Relaxed structures from a DFT study of interstitial O near the interface of SiO2 on Si0.5Ge0.5(001) strained to Si

They can include metastable forms and reference structures, such as a clean host or a free molecule. Learned potentials proposed many of the starting structures, and made any amorphous part.

A periodic cell (Ge88H12O139Si178, charge -2), relaxed in HSE06:
417
Lattice="10.8886 10.8886 0 -10.8886 10.8886 0 0.5626 0.159 30.5215" pbc="T T T"
O 2.916 8.141 0.052
Si 2.051 6.722 0.216
O -8.015 8.146 0.173
O -2.493 2.664 0.297
Si 4.011 4.596 0.278
O -2.531 13.549 0.289
Si 3.934 9.285 0.609
Si 4.406 15.016 0.649
Si 1.715 17.948 0.617
Si -6.944 9.312 0.662
Si -9.521 12.087 0.724
Si 1.333 12.1 0.734
Si -1.424 3.8 0.845
Si -3.345 7.351 0.794
Si -1.68 9.099 0.804
Si 7.311 12.415 0.782
Si -3.687 12.477 0.822
Si -3.378 18.21 0.803
Si -1.742 19.98 0.776
Si -1.471 14.66 0.864
Ge 0.282 8.071 1.796
Ge -5.348 13.847 1.871
Si 2.82 16.267 1.902
Si -2.551 5.496 2.036
Ge -5.244 8.213 1.955
Ge 5.617 8.213 1.959
Si 2.795 10.811 2.023
Si -2.6 16.353 2.048
Ge 0.142 19.092 1.985
Si 2.804 5.46 2.094
Si -2.63 10.825 2.102
Si 8.308 10.815 2.148
Si -8.054 10.858 2.061
Ge 5.724 13.653 2.061
Ge 0.167 2.656 2.152
Ge 0.093 13.496 2.18
Ge -6.665 6.759 3.323
Ge -6.609 12.322 3.326
Ge -1.113 6.834 3.396
Ge 4.24 6.805 3.421
Si -9.387 9.523 3.446
Si 1.442 9.466 3.392
Ge 4.204 12.242 3.355
Si 1.533 14.939 3.395
Si -3.936 14.962 3.428
Ge -1.18 17.656 3.446
Si -3.858 4.142 3.471
Si 1.548 4.058 3.48
Si -3.99 9.544 3.493
Si 6.889 9.54 3.487
Ge 9.668 12.177 3.547
Ge -1.29 12.136 3.569
Si -8.005 8.155 4.768
Si -2.561 8.172 4.787
Si 2.865 8.208 4.786
Si -7.975 13.607 4.821
Si 2.887 13.629 4.797
Si -2.589 13.652 4.848
Ge -5.289 16.294 4.85
Ge 5.573 16.309 4.837
Si -2.58 19.067 4.81
Si -2.552 2.759 4.859
Ge 0.155 5.4 4.864
Ge 0.156 10.779 4.898
Ge -5.359 10.896 4.853
Ge 5.537 10.886 4.872
Ge 0.18 16.26 4.856
Ge 0.161 21.692 4.929
Ge -3.896 6.811 6.225
Ge 1.578 6.796 6.227
Si -6.719 9.51 6.216
Si 4.154 9.525 6.241
Ge -9.321 12.241 6.249
Ge 1.54 12.24 6.22
Ge -3.923 12.261 6.246
Ge 6.977 12.266 6.244
Si -6.687 14.97 6.244
Si 4.198 14.963 6.23
Ge -3.897 17.686 6.245
Ge 1.576 17.674 6.224
Si -1.224 4.07 6.268
Si -1.272 9.483 6.264
Si -1.232 14.94 6.253
Si -1.272 20.374 6.269
Si -2.583 5.397 7.637
Ge -5.307 8.201 7.627
Ge 0.15 8.161 7.634
Ge 5.579 8.204 7.632
Si -8.032 10.828 7.649
Si -2.591 10.854 7.647
Si 2.846 10.858 7.649
Ge 5.592 13.652 7.647
Si -2.563 16.284 7.639
Ge 0.152 19.046 7.633
Ge 0.162 2.731 7.662
Si 2.881 5.411 7.658
Si 8.299 10.855 7.654
Ge 0.159 13.619 7.658
Ge -5.297 13.65 7.653
Si 2.884 16.293 7.656
Ge -1.234 6.768 9.037
Si -3.933 9.534 9.048
Si 1.513 9.514 9.041
Ge -6.698 12.244 9.021
Ge 4.188 12.254 9.023
Ge -1.227 17.654 9.043
Si 1.518 20.392 9.047
Si 1.553 4.066 9.054
Ge 4.209 6.808 9.069
Si 6.953 9.533 9.051
Ge -1.252 12.234 9.067
Ge 9.638 12.237 9.072
Si -3.895 14.967 9.056
Si 1.552 14.95 9.051
Si 6.987 14.969 9.058
Ge 4.212 17.695 9.065
Si -2.589 8.163 10.402
Si 8.302 8.163 10.403
Ge -5.323 10.885 10.448
Ge 5.562 10.889 10.446
Ge 0.155 5.379 10.451
Si 2.851 8.205 10.46
Ge 0.144 10.834 10.469
Si -7.999 13.624 10.452
Si -2.582 13.637 10.48
Si 2.89 13.631 10.457
Si 8.302 13.637 10.481
Ge -5.27 16.3 10.466
Ge 0.163 16.266 10.455
Ge 5.613 16.299 10.47
Si 2.853 19.084 10.464
Ge 0.146 21.72 10.469
Si -1.287 9.481 11.812
Si 9.603 9.479 11.813
Si -6.72 9.573 11.848
Si 4.168 9.576 11.849
Si -1.225 4.068 11.876
Ge -3.877 6.803 11.872
Ge 1.545 6.77 11.856
Ge -9.322 12.23 11.853
Ge 1.568 12.23 11.852
Ge -3.967 12.282 11.886
Ge 6.917 12.282 11.886
Si -6.66 14.958 11.857
Si -1.222 14.956 11.876
Si 4.226 14.961 11.865
Ge -3.876 17.691 11.873
Ge 1.549 17.653 11.864
Ge 0.179 2.719 13.25
Ge 0.07 8.118 13.212
Ge -5.311 8.239 13.191
Ge 5.579 8.241 13.189
Si -2.653 10.797 13.181
Si 8.232 10.797 13.178
Ge 0.182 13.608 13.25
Ge 0.07 19.002 13.212
Si -2.54 5.409 13.29
Si 2.924 5.401 13.258
Si -8.017 10.881 13.326
Si 2.872 10.883 13.327
Si -2.538 16.298 13.29
Si 2.924 16.289 13.269
Ge -5.331 13.68 13.373
Ge 5.556 13.68 13.376
Ge -1.269 12.135 14.506
Ge 9.613 12.135 14.504
Si 1.595 4.059 14.639
Ge 4.266 6.851 14.625
Si 1.465 9.444 14.556
Si 1.595 14.944 14.645
Ge 4.267 17.741 14.63
Si 1.464 20.331 14.554
Si -3.976 9.53 14.657
Si 6.914 9.531 14.657
Si -3.866 15.03 14.735
Si 7.021 15.03 14.735
Ge -1.248 6.78 14.761
Ge -6.72 12.282 14.827
Ge 4.168 12.282 14.83
Ge -1.246 17.666 14.763
Si 0.056 10.718 15.867
Si 0.056 21.61 15.86
Si 2.805 8.168 15.974
Si -2.511 13.542 15.955
Si 8.375 13.544 15.957
Si 2.801 19.056 15.974
Ge 0.254 5.38 16.07
Ge -5.065 5.712 16.117
Ge 5.825 5.716 16.115
Si -2.64 8.231 16.08
Si 8.255 8.234 16.078
Ge 0.251 16.261 16.075
Si 3.014 2.992 16.217
Ge -5.265 10.875 16.169
Ge 5.627 10.879 16.17
Si 3.011 13.877 16.225
O 1.089 0.88 16.578
O 1.084 11.755 16.609
Si -0.805 3.611 17.223
Si -0.805 14.492 17.232
Si 4.235 4.602 17.347
Si 4.234 15.488 17.349
Si 1.833 6.573 17.386
Si -6.903 9.599 17.361
Si 3.99 9.601 17.359
Si -1.456 9.745 17.354
Si 9.436 9.752 17.353
Si -3.567 12.049 17.404
Si 7.321 12.054 17.412
Si 1.831 17.458 17.384
Si 0.804 2.007 17.705
O 2.295 2.657 17.709
Si 0.804 12.89 17.729
O 2.295 13.543 17.717
Ge -3.947 7.176 17.784
Ge 6.946 7.181 17.781
O 3.074 5.634 17.903
O -2.466 10.931 17.9
O 8.422 10.934 17.901
O 3.073 16.522 17.903
H -7.81 10.557 18.048
H 3.082 10.56 18.045
H -1.231 4.011 18.576
O -5.865 14.857 18.623
H -1.237 14.898 18.581
O 5.025 14.857 18.625
O 1.108 7.198 18.702
O -0.891 8.947 18.672
O -4.071 12.901 18.701
O 6.817 12.903 18.713
O 1.105 18.083 18.699
O -0.891 19.837 18.67
Si -5.556 8.545 18.897
Si 5.344 8.56 18.896
O 0.319 1.227 19.035
O 0.336 12.126 19.073
O -3.333 4.476 19.419
Si -0.246 7.667 19.435
Si -4.558 14.289 19.371
Si 6.331 14.294 19.377
O -3.336 15.362 19.415
Si -0.246 18.558 19.433
O -1.285 6.414 19.475
O -1.288 17.306 19.481
Si -2.865 6.025 19.659
O -4.954 9.837 19.734
O 5.939 9.857 19.73
Si -2.868 16.911 19.657
O -6.14 7.53 20.053
O 4.767 7.543 20.052
Si 0.054 1.26 20.621
Si 0.048 12.14 20.656
O 0.168 8.153 20.919
O -5.03 13.981 20.867
O 5.859 14.006 20.878
O 0.18 19.052 20.911
O -1.541 12.086 21.015
O 9.36 12.089 21.005
O 0.694 2.63 21.148
O -3.13 6.321 21.246
Si -5.244 10.405 21.226
Si 5.663 10.418 21.228
O -10.157 10.802 21.226
O 0.69 13.499 21.21
O -3.138 17.199 21.242
O 0.707 10.784 21.264
O -6.24 11.671 21.277
O 4.678 11.691 21.298
O -7.613 13.863 21.505
O 3.277 13.867 21.535
Si -6.313 7.669 21.661
Si 4.582 7.69 21.658
Si -6.162 13.225 21.727
Si 4.738 13.245 21.747
O -3.844 10.902 21.826
O 7.075 10.889 21.826
O 1.621 4.989 21.876
Si 0.042 9.442 21.885
Si 0.084 20.35 21.867
Si 1.803 3.371 22.05
O 3.055 7.299 22.004
O 1.604 15.857 21.952
O 3.059 18.15 22.027
O -5.943 9.199 22.062
O 4.954 9.218 22.06
O -1.54 9.714 22.109
O 9.396 9.733 22.13
Si -2.292 11.146 22.114
Si 8.623 11.153 22.116
Si 1.806 14.24 22.102
O -5.344 6.678 22.476
O 5.547 6.702 22.479
Si -3.846 6.123 22.691
Si -3.856 17.001 22.687
Si 2.34 6.095 22.813
Si 2.342 16.97 22.866
O -3.913 15.446 23.145
O -3.874 4.568 23.16
O 0.753 9.16 23.294
O -5.658 13.396 23.253
O 5.244 13.43 23.272
O 0.847 20.075 23.252
O 1.529 2.854 23.547
O 3.487 5.277 23.598
O -2.156 11.832 23.556
O 8.748 11.856 23.551
O 1.558 13.702 23.598
O 3.475 16.143 23.664
O 1.324 6.696 23.902
O -3.152 6.995 23.862
O -3.139 17.847 23.861
O 1.345 17.612 23.953
Si -4.688 14.38 24.101
Si 6.233 14.397 24.117
H 1.944 3.28 24.304
H 1.988 14.116 24.351
Si 0.69 19.003 24.447
Si 0.666 8.057 24.47
O -0.859 18.738 24.712
O -0.856 7.735 24.819
O -3.672 13.452 24.938
Si -2.791 12.097 25.011
Si 8.111 12.092 25.009
O 7.232 13.45 24.953
Si 3.909 5.126 25.142
O -5.583 15.217 25.15
Si -2.312 7.23 25.229
O 5.359 15.248 25.176
Si 3.937 15.999 25.196
Si -2.257 18.132 25.189
O -3.699 10.815 25.443
O 7.209 10.801 25.422
O 2.694 4.245 25.759
O 4.072 6.572 25.816
O 1.409 8.604 25.769
O 1.379 19.565 25.771
O 2.777 15.077 25.856
O 4.062 17.456 25.859
O -2.221 5.809 26.01
O -1.545 12.334 26.004
O 9.344 12.31 26.021
O -2.018 16.727 25.963
O -2.944 8.385 26.179
O 7.969 8.362 26.16
O -5.453 8.835 26.231
O 5.452 8.843 26.186
Si 6.896 9.552 26.421
H -8.045 10.631 26.41
H 2.843 10.588 26.375
Si -4.016 9.575 26.452
O 0.786 2.642 26.646
O 0.818 13.522 26.658
Si -6.341 7.67 26.943
Si 4.59 7.655 26.909
Si 2.17 9.416 26.946
Si -8.739 9.461 26.958
Si -0.708 2.224 27.143
Si 2.023 3.593 27.085
Si -0.688 13.101 27.134
Si 2.083 14.393 27.15
O -1.515 3.604 27.449
O -1.441 14.508 27.442
Si -1.799 16.094 27.442
Si -1.944 5.173 27.479
O 3.292 8.388 27.545
O -7.645 8.403 27.558
O 3.177 13.437 27.844
O -7.711 13.601 27.771
O 5.537 6.855 27.945
O -4.004 10.21 27.94
O 6.936 10.172 27.921
O -5.458 15.056 27.882
O 5.258 15.064 27.927
O 1.508 4.79 28.001
O -5.477 6.849 28.045
O 1.093 9.923 28.039
O -0.569 16.917 28.132
O 1.089 20.842 28.073
O -0.77 6.052 28.166
O 1.685 15.566 28.168
O -3.164 16.306 28.246
O -3.31 5.312 28.319
O -0.52 12.042 28.346
O -5.527 12.376 28.308
O 5.469 12.366 28.273
O 10.359 12.068 28.375
Si 4.609 13.703 28.54
Si -6.281 13.796 28.508
Si 6.009 16.34 28.613
Si -4.742 16.363 28.562
Si 0.531 5.57 29.019
Si 6.215 11.125 29.017
Si -4.74 11.158 29.041
Si 0.15 10.74 29.076
Si 11.024 10.768 29.1
Si 0.639 16.39 29.081
O 1.272 6.803 29.727
O 9.924 9.745 29.719
O -0.949 9.751 29.726
O -5.793 10.223 29.85
O 5.149 10.246 29.85
O 1.477 17.568 29.8
O 3.532 5.744 29.902
H -3.101 7.234 29.896
H -3.071 18.157 29.885
O -3.647 11.816 30.009
O 7.318 11.794 29.98
O -0.016 4.491 30.086
O 4.454 14.016 30.118
O -6.512 14.17 30.052
O -0.02 15.388 30.141
H -8.303 13.07 30.236
O -4.892 16.26 30.168
O 5.753 16.268 30.213
O 1.014 11.241 30.334
H 2.514 13.19 30.316
O -9.932 11.23 30.402
